[HSE06@PBE] BeTe (F-43m), +2.25% biaxial strain in the (001) plane: computed minimum direct band gap = 4.283 eV [expt.: unstrained BeTe (F-43m): smallest direct gap 4.1 eV (298 K)]